- KGeNO (space group Pca21), (100) surface, 8.6 Å film: r2SCAN+rVV10 ionisation energy 4.94 eV
- hexagonal Cu3Sn (space group P63/mmc, hexagonal), (10-10) facet, film 9.5 angstroms in thickness: DFT-r2SCAN surface energy 0.95 J m-2
- cubic Ti3Cu2O (space group P4132, cubic), (0 0 1) facet, film 6.6 angstroms in thickness: DFT-PBEsol surface energy 2.30 J m-2
- rhombohedral ScCuOS (space group R-3m, rhombohedral): DFT-r2SCAN hole effective mass (harmonic mean over directions) 0.862 m_0
- Heusler ZrPd2In, (1 1 0) facet, film 4.6 angstroms in thickness: DFT-HSE06 density of states N(E) averaged over approximately EF ± 0.2 eV 0.603 states/eV per atom
- hexagonal Ca2PdAl3 (space group P63/mmc, hexagonal), Na_Ca, sublattice concentration 1/12: DFT-PBEsol density of states N(E) averaged over approximately EF ± 0.4 eV 0.427 states/eV per atom
- trigonal TaWN (space group P31m, trigonal), (10-10) facet, film 13.5 angstroms in thickness: DFT-PBEsol density of states N(E) averaged over approximately EF ± 0.2 eV 0.580 states/eV per atom
- NiSnBi (space group R-3m), (11-20) surface, 8.5 Å film: HSE12s calculated E_gap 0.00 eV
- triclinic AuAsTe (space group P-1, triclinic), (0 0 1) facet, film 12.1 angstroms in thickness: rev-vdW-DF2 electron work function 4.78 eV
- monoclinic MnS6F2 (space group C2/m, monoclinic), atomically thin sheet, 2-layer slab: HSE12s (remark: not the ground state) magnetic moment 0.56 μ_B/atom
- Co2PtAl3, slab cut parallel to the (110) plane, about 8 Å thick, orientation given in the ordered crystal's axes, with ruthenium in place of the outermost aluminum: DFT-r2SCAN density of states N(E) averaged over approximately EF ± 0.2 eV 0.584 states/eV per atom, spin polarization ratio near the Fermi energy -31.97 %, maximum atom-resolved spin moment 1.894 Bohr magnetons
- Ga2Al2P3As (space group C2), neutral P-on-As antisite, 32-atom cell, from the pure elements: DFT-r2SCAN (remark: doubtful: it includes the strain energy of another functional's geometry) formation energy -0.19 eV